Calculations on a crystalline HfW/a-Al₂O₃ gate stack, with 2 O/nm² at the interface with r2SCAN (remark: a learned potential made the glass; this method failed its lab check) yield an effective work function of the metal on the dielectric of 3.862 eV.

With r2SCAN+rVV10 with HSE06 band edges, we obtain for the cubic ScPt₃(111)/rhombohedral MoS₂(0001) interface (remark: this method failed a lab check: a barrier's change between two metals on one substrate) an n-SBH of 0.51 eV and a p-SBH of 0.90 eV.

Calculations on amorphous Sn0.6Nb0.4O1.34N0.57 on Si with dielectric-dependent PBE0 (remark: a learned potential made the glass; this method failed its lab check) yield a calculated gate dielectric bandgap of 2.964 eV.

With r2SCAN, we obtain for PdSi on Si(001), with segregated Sr a γ_int of 0.74 J/m2.

With r2SCAN, we obtain for GaN covered by a-Hf₀.₆Si₀.₄O₁.₄₅N₀.₃₆ (remark: a learned potential made the glass) a density of the dielectric of 6.475 g/cm3 and a high-frequency dielectric constant of the insulator of 3.710.

Calculations on Os3Ta on amorphous SiO2 with r2SCAN (remark: a learned potential made the glass) yield an effective work function of the metal on the dielectric of 4.278 eV and a workfunction of the detached gate metal of 4.442 eV.

With r2SCAN with HSE06 band edges, we obtain for the ZrGa₂/β-Ga₂O₃(100) contact (remark: this method failed its lab check) an n-SBH of 0.09 eV and a p-SBH of 4.10 eV.

Calculations on a largely disordered Hf₃Pt/a-HfO₂ gate stack, with 4.5 O/nm² at the interface with r2SCAN (remark: a learned potential made the glass; this method failed its lab check) yield an effective work function of the metal on the dielectric of 3.585 eV.